| compound | symmetry | system | theory | remark | core-level O 1s binding-energy shift (relative to the perfect crystal) [eV] |
|---|---|---|---|---|---|
| alpha-quartz SiO2 | P3221 | Zr on Si's site, charge 0, atom: O with 1 Si at 1.61 Å and 1 Zr at 1.94 Å, 1.9 Å from the defect | HSE06 ΔSCF on r²SCAN geometries | such values missed their lab check | -1.04 |